Crystal	Space group	System	Functional	Result
Ni$_{4}$GeSi(100)	Pmn2$_{1}$	slab thickness = 3.7 Å	LDA	calculated energy gap 0.00 eV
AlZnScO$_{4}$	R3m	Ag$_{Zn}$, sublattice concentration 1/4	GGA-PBEsol	substitution energy E$_{sub}$ 4.06 eV